lead sulfide (111) [Fm3̄m] deposited on beryllium carbide (111) [Fm3̄m] by r2SCAN+rVV10 → interfacial work of separation 0.319 J m-2, shortest interatomic distance across the interface 2.77 Å, interface dipole potential -0.0415 eV
potassium chloride (110) [Fm3̄m] grown on ErNiSb(110) [F4̄3m], lattice match 2 by r2SCAN+rVV10 with HSE06 band edges (remark: 4f levels left out) → valence band offset (KCl relative to ErNiSb) -5.60 eV, conduction band offset (KCl relative to ErNiSb) 0.598 eV
chalcopyrite AgAlTe₂ by r2SCAN → electronic contribution to the dielectric constant from r2SCAN 7.58
platinum(111) [Fm3̄m]/lanthanum oxyselenide (0001) [P3̄m1], lattice match 3 by r2SCAN+rVV10 with HSE06 band edges (remark: this method failed a lab check: a barrier's change between two metals on one substrate) → n-type Schottky barrier height 2.31 eV, p-type Schottky barrier height 0.951 eV
molybdenum disulfide/palladium diselenide heterobilayer by r2SCAN+rVV10 → interfacial binding energy (E_b) 15.9 meV/Å^2, d_interlayer 3.29 Å, interface dipole energy 0.0546 eV
β-AlIn₀.₅Ga₀.₅O₃/β-Al₀.₂₅In₀.₅Ga₁.₂₅O₃, pseudomorphic on β-Ga₂O₃(010) by a dielectric-dependent hybrid + SOC (remark: this method failed a lab check: barrier for holes) → valence band offset (β-AlIn₀.₅Ga₀.₅O₃ relative to β-Al₀.₂₅In₀.₅Ga₁.₂₅O₃) -0.194 eV
bismuth iridate (100) [Fd3̄m] deposited on GeAsSe(001) [Pnna] by r2SCAN+rVV10 → shortest interatomic distance across the interface 2.45 Å, interface dipole potential -0.422 eV
Fm-3m Co2MnSi(110) on R-3 TiNb3O6(10-11) by r2SCAN+rVV10 → shortest interatomic distance across the interface 1.97 Å, interface dipole potential 0.447 eV
niobium monoxide (100) [Pm3̄m] deposited on dimolybdenum nitride (001) [I4₁/amd] by r2SCAN+rVV10 → interfacial work of separation 4.87 J m-2, shortest interatomic distance across the interface 2.16 Å, contact potential difference (CPD) -0.376 eV
iridium triarsenide (100) [Im3̄] deposited on barium zirconate (100) [Pm3̄m] by r2SCAN+rVV10 → interfacial work of separation 0.871 J m-2, shortest interatomic distance across the interface 1.82 Å, interface dipole potential 2.71 eV
tungsten carbide (101̄1) [P6̄m2] deposited on yttrium orthosilicate (201̄) [C2/c], lattice match 2 by r2SCAN+rVV10 (remark: this method failed a lab check: work of separation) → interfacial work of separation 1.51 J m-2
amorphous Si₀.₇B₀.₃O₁.₈₅/gallium nitride stack by r2SCAN with hybrid band edges (remark: a learned potential made the glass) → valence band offset (hole barrier) 2.83 eV
C₃Ti₅Zn₂ (R3̄m, rhombohedral) by r2SCAN → magnetic moment 0.0 Bohr magnetons per atom
I4/mmm Rb2HgO2(001) on P63/mmc WSe2(0001) by r2SCAN+rVV10 with HSE06 band edges → valence band offset (Rb₂HgO₂ relative to WSe₂) 0.416 eV, conduction band offset (Rb₂HgO₂ relative to WSe₂) 2.39 eV
WSi2N4 on SnS by r2SCAN+rVV10 with HSE06 band edges (remark: this method failed a lab check: barrier for holes) → valence band offset (SnS relative to WSi₂N₄) 0.699 eV
molybdenum(100) [Im3̄m]/cuprous ferrite (011̄2) [R3̄m] by r2SCAN+rVV10 with HSE06 band edges (remark: this method failed a lab check: a barrier's change between two metals on one substrate) → n-type Schottky barrier height 0.714 eV, p-type Schottky barrier height 1.00 eV
interface between bismuth(0001) and lithium metasilicate (100) (lithium metasilicate structure) by r2SCAN+rVV10 → vertical distance across the interface 3.10 Å
rhodium monotelluride (101̄0) [P6₃/mmc]/Al₅C₃N(0001) [P6₃/mmc] by r2SCAN+rVV10 with HSE06 band edges (remark: this method failed a lab check: a barrier's change between two metals on one substrate) → n-type Schottky barrier height 1.65 eV, p-type Schottky barrier height 0.648 eV
NbIr₃(100) [Pm3̄m] deposited on yttrium disilicide (001) [I4₁/amd] by r2SCAN+rVV10 → interfacial work of separation 6.39 J m-2, shortest interatomic distance across the interface 2.36 Å, contact potential difference (CPD) 0.590 eV
chromium contact on zinc sulfide (110) by r2SCAN → areal energy density of the interface 1.71 J m-2
single-layer phosphorene contacted by Td-WTe₂ by r2SCAN+rVV10 with HSE06 band edges (remark: this method failed a lab check: a barrier's change between two contacts, against spectra) → n-type Schottky barrier height 0.875 eV, p-type Schottky barrier height 0.642 eV
sodium bifluoride (011̄2) [R3̄m] deposited on indium tantalate (010) [P2/c], lattice match 2 by r2SCAN+rVV10 → interfacial work of separation 0.770 J m-2, shortest interatomic distance across the interface 2.23 Å, interface dipole potential -1.55 eV
Hf₃Si₂(110) [P4/mbm]/SnSb₂Te₄(0001) [R3̄m] by r2SCAN+rVV10 with HSE06 band edges (remark: this method failed a lab check: a barrier's change between two metals on one substrate) → n-type Schottky barrier height -0.0351 eV, p-type Schottky barrier height 0.253 eV
single-layer bismuth oxychloride contacted by molybdenum(111) by r2SCAN+rVV10 (remark: the sheet didn't stay whole) → ideal work of separation (unrelaxed) 0.803 J m-2, out-of-plane spacing between the 2D layer and the electrode 2.33 Å, contact work function 4.08 eV, ΔE_vac on adding the sheet 0.0178 eV
gold(110) [Fm3̄m]/BBO(112̄0) [R3c] by r2SCAN+rVV10 with HSE06 band edges (remark: this method failed a lab check: a barrier's change between two metals on one substrate) → n-type Schottky barrier height 3.46 eV, p-type Schottky barrier height 3.26 eV
Te₂SO₇(010) [Pmn2₁] grown on CaCd₂Sb₂(101̄1) [P3̄m1] by r2SCAN+rVV10 with HSE06 band edges → valence band offset (Te₂SO₇ relative to CaCd₂Sb₂) -4.66 eV, conduction band offset (Te₂SO₇ relative to CaCd₂Sb₂) -0.409 eV
lithium(110) [Im3̄m] deposited on zirconium ditelluride (0001) [P3̄m1], lattice match 2 by r2SCAN+rVV10 → interfacial work of separation 1.27 J m-2, shortest interatomic distance across the interface 2.66 Å, contact potential difference (CPD) -1.74 eV
Pm-3m MgAg(111) on P63/mmc Ru(0001) by r2SCAN+rVV10 → interfacial work of separation 2.86 J m-2, shortest interatomic distance across the interface 2.65 Å, contact potential difference (CPD) -1.69 eV
F-43m BeSe(110) on Pm-3m BaSnO3(110) by r2SCAN+rVV10 → interfacial work of separation 1.26 J m-2, shortest interatomic distance across the interface 1.51 Å, interface dipole potential 0.775 eV
C₂Nb₂Ti (0001) (R3̄m, rhombohedral) by PET-MAD, on structures that it relaxed and DFT didn't (remark: on (0001), next to Nb) → dissociative adsorption energy of H₂O with fragments on neighboring sites, relaxed and evaluated with a machine-learned potential -2.75 eV
amorphous scandium disilicate/4H-SiC stack by r2SCAN (remark: a learned potential made the glass) → gate insulator density ρ_ins 2.70 g/cm^3, optical dielectric constant of the insulator 2.81
β-Al0.5Ga1.5O3/β-AlIn0.5Ga0.5O3 on β-Ga2O3(001) by a dielectric-dependent hybrid + SOC → conduction band offset (β-AlIn₀.₅Ga₀.₅O₃ relative to β-Al₀.₅Ga₁.₅O₃) -0.211 eV, calculated energy gap of β-Al₀.₅Ga₁.₅O₃ 5.39 eV, calculated energy gap of β-AlIn₀.₅Ga₀.₅O₃ 5.14 eV